Task: estimate the r²SCAN+D4 result for trigonal La$_2$PtGeI$_2$ [P3m1] (temperature: 300).
Answer: lattice thermal conductivity along the most conductive direction at 300 K (dispersion-corrected r2SCAN) 3.4 W/(m K), lowest directional κ$_L$ at 300 K (r2SCAN, phonon BTE) 0.42 W/(m K), r2SCAN+rVV10 anisotropy ratio (max/min) of the lattice thermal conductivity at 300 K 8.1, direction-averaged phonon thermal conductivity of the isotopically pure crystal at 300 K from the Boltzmann transport equation with r2SCAN 2.42 W/(m K), average frequency-normalised phonon broadening at 300 K from r2SCAN including dispersion interactions 1.7 % and off-diagonal share of the lattice thermal conductivity at 300 K from r2SCAN Boltzmann transport 2 %

Q: What does rev-vdW-DF2 give for Hf2SbTe [P-6m2]?
A: The density is 10.67 g/cm³, the formation energy with respect to competing phases is 77 meV per atom and the D(E$_F$) is 0.81 per eV per atom.

Q: What does r²SCAN+rVV10 give for tetragonal CsBr$_2$Cl [P4/nmm]?
A: The volume per atom is 43.4 Å³ per atom.

Q: What does DFT (r2SCAN) give for orthorhombic LuBr$_2$F [Immm]?
A: The magnetic moment is 0.00 μB per atom.

Task: estimate the DFT (r2SCAN) result for ScOBr [Pmmn].
Answer: electron DOS mass 3.48 mₑ, smallest principal value of the conduction-band effective mass tensor 0.80 mₑ, interband spacing to the next-higher band at the electron band edge 0.36 eV, hole DOS mass 5.23 mₑ, m$_h$* along the lightest direction 0.73 mₑ and splitting between the top two valence bands at the VBM 0.13 eV

Task: estimate the r²SCAN+D4 with independent particles and r²SCAN+D4's gap result for α-ZrNI.
Answer: independent-particle electronic dielectric constant 6.27 and polarization anisotropy of the absorption onset 1.47 eV

Task: estimate the hybrid DFT (HSE06) result for BeTh2O5 [Cm].
Answer: calculated energy band gap 5.47 eV

Task: estimate the HSE06, intrinsic part, bands filled at 300 K result for tetragonal Ir$_3$ZnGa$_2$ [P4/mmm].
Answer: intrinsic spin Hall conductivity calculated with HSE06 243 ħ/e S/cm and σ$_{SH}$ (HSE06, spin ∥ spin current) 63 ħ/e S/cm

Q: What does r²SCAN+rVV10 give for rhombohedral CsBrO$_3$ [R3m]?
A: The density is 4.51 g/cm³, the formation energy with respect to competing phases is 108 meV per atom and the cohesive energy is 2.92 eV per atom.

Q: What does r²SCAN+rVV10 give for orthorhombic YPtZn [Pnma]?
A: The solar absorptance α$_s$ (flat surface) is 40 %, the quasi-static Q$_{LSPR}$ (−ε$_1$/ε$_2$) at 633 nm is 0.26, the reflectance R at λ = 633 nm is 55 %, the T$_{vis}$ (daylight, 10 nm thick film) is 32 % and the reflectance contrast between polarisations at 633 nm is 21 points.

Q: What does r²SCAN+rVV10, for the best-conducting or the mean polarisation give for trigonal Li$_2$YBi$_2$ [P-3m1]?
A: The lowest plasmon energy ħω_p (highest-conductivity or averaged polarization) is 1.44 eV.

Q: What does PBEsol, for the best-conducting or the mean polarisation give for BaCaHg [I4mm] (wavelength: 532, thickness: 10)?
A: The lowest plasmon energy ħω_p (highest-conductivity or averaged polarization) is 6.87 eV.

Task: estimate the hybrid DFT (HSE06) result for tetragonal NbReO$_6$ [I4mm].
Answer: calculated energy band gap 1.45 eV

Q: What does DFT (r2SCAN) give for Sr2UN3Br [P21/c]?
A: The heat of formation is -1.59 eV per atom.

Q: What does r²SCAN+rVV10 give for tetragonal Eu$_2$SnCl$_6$ [I4/mmm]?
A: The ΔE$_Q$(¹¹⁹Sn) is 0.11 mm/s.

Q: What does hybrid DFT (HSE06) give for trigonal AuReO$_4$ [P3$_1$21]?
A: The calculated minimum direct energy gap is 3.79 eV.

Q: What does DFT (r2SCAN) give for orthorhombic LaV$_2$B$_6$ [Immm]?
A: The magnetic moment is 0.00 μB per atom.

Q: What does r²SCAN+rVV10 give for hexagonal BaCuBi [P6$_3$/mmc]?
A: The density is 7.50 g/cm³, the formation energy with respect to competing phases is 62 meV per atom, the cohesive energy is 3.64 eV per atom and the D(E$_F$) is 0.04 per eV per atom.

Task: estimate the rev-vdW-DF2 result for orthorhombic CaSnI$_4$ [Pmm2].
Answer: volume per atom 41.2 Å³ per atom

Q: What does DFT-PBEsol give for tetragonal YRh$_2$Ge$_2$ [I4/mmm]?
A: The resistivity ρ at 300 K is 26.7 micro-ohm cm.

Q: What does hybrid DFT (HSE06) give for monoclinic TlSbS$_2$ [C2/c]?
A: The magnetic moment is 0.00 μB per atom.

Task: estimate the DFT (r2SCAN) result for LiScAs2O7 [C2].
Answer: electron effective mass m* 0.61 mₑ

Q: What does hybrid DFT (HSE06) give for CsAg3Se2 [C2/m]?
A: The calculated minimum direct energy gap is 0.98 eV.

Task: estimate the hybrid DFT (HSE06) result for tetragonal Na$_3$SbS$_4$ [P-42$_1$c].
Answer: calculated energy band gap 3.12 eV

Q: What does DFT (r2SCAN) give for delafossite CuGaO$_2$?
A: The magnetic moment is 0.00 μB per atom.

Q: What does r²SCAN, at 300 K with vibrations give for Pa2Os3Al9 [Cmcm]?
A: The equilibrium volume at 300 K (r2SCAN + phonons) is 16.76 Å³ per atom.

Q: What does r²SCAN+rVV10 with independent particles and HSE06's gap, at long wavelengths give for trigonal W$_4$P$_4$Se$_5$S$_6$ [P3]?
A: The independent-particle birefringence Δn in the long-wavelength limit is 0.324 and the static refractive index in the independent-particle approximation is 2.87.

Q: What does an independent-particle absorption spectrum (r²SCAN+rVV10, shifted to HSE06's gap) give for orthorhombic LiSrP [Pnma] (gap: HSE06, wavelength: 589, thickness: 500)?
A: The calculated absorption onset relative to the band gap is 0.48 eV, the polarization anisotropy of the absorption onset is 0.34 eV, the α(589 nm) is 0.22 per μm, the maximum theoretical power conversion efficiency (PCE) of a solar absorber layer 500 nm thick is 14.1 %, the n(589 nm) is 3.03 and the birefringence Δn at 589 nm is 0.067.

Q: What does r²SCAN+rVV10 give for CaPtP2 [Cmcm]?
A: The density is 6.53 g/cm³, the formation energy with respect to competing phases is 102 meV per atom, the cohesive energy is 4.85 eV per atom and the D(E$_F$) is 0.23 per eV per atom.

Q: What does r²SCAN+rVV10 give for triclinic CsSnH$_2$(HF$_2$)F$_2$ [P-1] (without spin polarization)?
A: The volume per atom is 15.2 Å³ per atom.

Task: estimate the DFT (r2SCAN) result for hexagonal Li$_7$Si$_2$ [P6/mmm].
Answer: magnetic moment 0.00 μB per atom

Task: estimate the DFT (r2SCAN) result for LiYF4 [P4/nbm].
Answer: heat of formation -4.04 eV per atom